First-principles data

Q: What does TASK give for the (010) surface of SrO2 [Immm] (10.9 Å film)?
A: The calculated band gap is 3.0 eV.

Task: estimate the HSE06+D3(BJ) result for Ga8Te5SeS2 [Pm].
Answer: calculated band gap 1.3 eV